DFT results

rev-vdW-DF2 gives splitting of CH₃CO* into co-products CH₃* and CO* on the (101̄1) face of ruthenium (remark: not checked against measurements) a ΔE_rxn (species adsorbed separately) of -0.52 eV.